Computed values

| formula | symmetry | system | theory | remark | result |
|---|---|---|---|---|---|
| bilayer of H-MoSTe (Te-Mo-S from the bottom) on H-MoSTe (S-Mo-Te from the bottom) midway between AbA BcB and AbA CaC stacking | - | stacking notation starts at the bottom, capitals mark anions | LDA | not checked against measurements | E − E(AbA BcB) 16.34 meV per unit cell; interlayer spacing d (between the facing atomic planes) 3.669 Å |
| β-Ga2O3 | C2/m, no. 12 | F_O-V_Ga, with the Ga site 4-coordinated by O (⟨d⟩ = 1.84 Å) and the O site 3-coordinated by Ga (⟨d⟩ = 1.91 Å), net spin moment 1 μ_B at q = -1, 0 μ_B at q = -2, q = -1 metastable | r2SCAN + one-dimensional multiphonon theory with HSE06 coupling | the host also self-traps holes; from an extrapolated curve; other routes probably dominate; such values missed their lab check badly, and real capture can be far faster | direct nonradiative multiphonon hole capture cross section at T = 300 K, initial charge state -2 5e-15 cm² |
| diamond cubic Si | Fd-3m, no. 227 | Ga_Si-Ni_i, total spin moment of 1 μB in the 0 charge state and 0 μB in the -1 charge state | HSE06 | such energies were too low in their lab check | classical (Franck-Condon) emission energy for radiative electron capture at charge 0 0.34 eV; vertical defect-to-conduction-band transition energy, initial charge -1 0.57 eV; photon energy of vertical emission on hole capture at charge -1, if radiative 0.57 eV; vertical photoionisation energy for hole release from charge state 0 0.80 eV |
| gaseous ScCl3(NMe3) | - | name: trichloro(trimethylamine)scandium | ωB97M-V//ωB97X-D3(BJ) | not checked against measurements | IE_v 10.83 eV; adiabatic ionization potential (cation consists of loosely bound fragments) 9.22 eV; electron affinity E(optimized neutral) − E(optimized anion) 0.54 eV; first VDE of the corresponding monoanion 1.20 eV |
| beta-Si3N4 | P6_3/m, no. 176 | C_Si-V_Si, most stable geometry for each charge state | DD-r2SCAN | the spin is unsure; the supercell may bias an open shell's anisotropy; not checked against measurements | algebraically smallest eigenvalue of Pij, the elastic dipole tensor, in the 0 charge state (positive if the crystal expands) -13.5 eV; median of the three elastic dipole tensor eigenvalues for the defect with charge 0 (positive when the crystal tends to expand) -11.2 eV; largest principal value of the elastic dipole tensor in charge state 0 (positive for lattice expansion) 15.4 eV |
| SiGe (F-43m) with Be on 3.12% of the Si sites (7.3×10²⁰ cm⁻³) | - | ordered alloy, periodic array of neutral dopants, at the undoped r2SCAN lattice, no spin-orbit coupling | r²SCAN | not checked against measurements | shift of the valence band maximum on doping, referenced to the host atomic cores 0.175 eV; retained spectral weight at the valence band maximum (VBM) 95 %; atom-projected weight of Be at the valence band edge EV 2.8 %; host-core-aligned shift of the conduction band minimum (CBM) with doping 0.094 eV; remaining spectral weight at the bottom of the conduction band 99 %; Be contribution to the conduction band minimum 0.4 % |
| the aqueous cleavage of the Si-Si bond of SiF3-Si(OH)3 (a cluster model of silicon) by OH⁻ | - | 3 further explicit waters, etchant at 1 mol/L, an alternative to the lowest path found, associative path | PBE0-D3(BJ)/SMD//B3LYP-D4 | this method missed its lab check; the vibrations don't confirm a saddle | ΔG‡ at 25 °C (maximum rise in G from the reactants or any prior minimum) 100.8 kJ/mol |
| fourth transition state in the aqueous cleavage of the Si-B bond of SiF3-BH3⁻ (a cluster model of boron-doped silicon) by OH⁻ | - | 3 further explicit waters, etchant at 1 mol/L, associative path; at this point: Si-B breaks | ωB97M-V/SMD//B3LYP-D4 | continuum solvation is poor at so high a charge | Wiberg bond index of the Si–B bond to the leaving group 0.18; IAO net charge q(Si) of the central atom 1.95 e; intrinsic atomic orbital (IAO) charge of the departing boron -0.41 e |
| amorphous InZnO_x (In/Zn = 5/1) | - | In atom (neighbours O at 2.15, 2.21, 2.21, 2.25, 2.28 and 2.32 Å; nearest metal Zn at 3.23 Å; 6.36 Å from the defect) at an O vacancy holding one H (charge 0; as H on metal; the missing O was bonded to 4 In; nearest metals In at 1.8 Å, In at 2.4 Å, In at 2.7 Å, In at 2.7 Å and Zn at 3.4 Å) | HSE06 on r2SCAN geometries | not checked against measurements; a learned potential made the glass; it may ionize in a larger cell; this method's Ga and In couplings were 30 to 70% too small in two measured radicals; the isotropic part lacks core polarization; this form is never the stable one in HSE06 | ¹¹⁵In hyperfine tensor average (Axx + Ayy + Azz)/3 54.6 MHz; smallest-magnitude eigenvalue of the In-115 hyperfine matrix 53.2 MHz; A_mid(¹¹⁵In) (hyperfine principal value of intermediate magnitude) 53.2 MHz; principal ¹¹⁵In hyperfine coupling constant of greatest magnitude 57.4 MHz |
| hydroxylated monoclinic HfO2(001), with 7.6 bridging OH per nm², then modified (added HCl: 0.9 per nm²) | - | recoil ejection of Cl from the surface, 1.06 nm² slab at 0 K, outermost Cl launched along the outward normal, 1 bond to substrate Hf | r2SCAN molecular dynamics | not checked against measurements; it probably comes clear as an ion, and the cost of making it neutral is counted | threshold recoil energy 6.21 eV; recoil threshold in units of the frozen-atom removal energy 1.10 |
| atomic nickel adsorbed on Al-terminated Ni2Al3(10-11) | - | - | RPBE//rev-vdW-DF2 | the same calculation in rev-vdW-DF2 missed its lab check; a site beneath the surface is lower | E_f vs. bulk Ni -0.20 eV |
| amorphous mixed oxide of indium, gallium and zinc in the atomic proportions 10:1:1 | - | O atom (neighbours Ga at 1.82 Å (which has 4 O), In at 2.08 Å (4 O), In at 2.17 Å (5 O); 2.42 Å from the defect) at an O vacancy (charge +2; the missing O was bonded to 3 In and 1 Ga; nearest metals Ga at 2.2 Å, In at 2.3 Å, In at 2.8 Å and Ga at 3.9 Å) | LAK with a full core hole on r2SCAN geometries | such values missed their lab check; a learned potential made the glass; includes a lasting rearrangement of the glass | shift in the O K-edge absorption threshold with respect to the same atom without the defect -0.24 eV; O K-edge XAS centroid shift vs. the same atom in the defect-free structure -0.28 eV |
| metathesis reaction TaBr5 + BCl3 → TaBr4Cl + BBrCl2 in the gas phase | - | - | ωB97M-V//ωB97X-D3(BJ) | not checked against measurements | H(TS) − ΣH(isolated starting reactants) at 298 K for step 2 of 2 on the singlet path 7.2 kJ/mol |
| amorphous InZnO_x (In/Zn = 1/1) | - | H atom (of a hydroxyl; nearest O at 0.991 and 1.66 Å; its O has Zn at 1.98 Å (which has 3 O), In at 2.30 Å (6 O), Zn at 2.40 Å (5 O)) at interstitial H (charge -1; as a hydroxyl; nearest metals Zn at 2.3 Å, In at 2.5 Å, Zn at 2.5 Å, Zn at 2.7 Å and In at 3.0 Å) | r²SCAN | such values missed their lab check, which had only other elements; a learned potential made the glass; it may ionize in a larger cell; metals trap two of the electrons, and in HSE06 such forms are almost never as stable as charge +1; includes a lasting rearrangement of the glass | ²H quadrupole coupling C_Q (eQV_zz/h) 0.210 MHz; electric field gradient asymmetry parameter 0.13 |
| HfZrO4 | Pc | Si on Hf's site next to W on Hf's site, polar orthorhombic phase, Hf and Zr in alternate (001) planes, charge -1, spin 3/2, about C1 symmetry, nucleus: O with 2 Zr at 2.00 to 2.14 Å and 1 W at 2.06 Å, 2.06 Å from the atom with the most spin | PBEsol on HSE06 geometries | - | isotropic hyperfine parameter a for ¹⁷O -3.19 MHz; uniaxial hyperfine constant b of the oxygen-17 nucleus (A∥ = a + 2b) 1.76 MHz; atomic spin population (Voronoi partitioning) 0.110 electrons |
| platinum at the [1-10] tilt Σ11 (113) symmetric coincidence-site-lattice grain boundary in FCC Ir | - | solute on the Ir site 1.3 Å away from the interface plane, boundary area of 0.86 nm² per solute atom | r²SCAN | this method missed its lab check | energy of the segregated solute minus that of the solute on a substitutional site in bulk Ir -0.11 eV |